Crystal; Space group; Method; Calculated energy band gap [eV]
ordered GaP₀.₅Sb₀.₅; P4̄m2; PBE; 0.00